Calculated properties

* Zn$_{4}$As$_{2}$IBr (I$\bar{4}$, no. 82): PET-OMAD-S (machine-learned potential) mean atomic volume 25.5 A^3/atom
* CaMgBiH (P4/nmm): DFT (r2SCAN) mean atomic volume 22.0 A^3/atom
* Ag2Ga2Se3Te (R3m): rVV10 mean atomic volume 27.9 A^3/atom
* YLiSSe (Cmm2, no. 35): MACE-MPA-0 (machine-learned potential) mean atomic volume 23.0 A^3/atom